DFT results

r2SCAN+rVV10 shifted to the HSE06 gap run on HfMnBa2Se5 [Cmc21] finished: computed absorption onset relative to the band gap = 0.35 eV, E_onset (direct absorption, α = 10/μm) = 2.83 eV, coefficient of direct absorption for 589 nm light = 1.1 per μm, maximum theoretical PV efficiency for a 0.5-micrometer-thick absorber (direct absorption only) = 20.2 %
r2SCAN shifted to the HSE06 gap run on Ir2La5O12 [C2/m] finished: computed absorption onset relative to the band gap = 0.06 eV, E_onset (direct absorption, α = 10/μm) = 0.94 eV, coefficient of direct absorption for 589 nm light = 0.32 per μm, maximum theoretical PV efficiency for a 0.5-micrometer-thick absorber (direct absorption only) = 19.8 %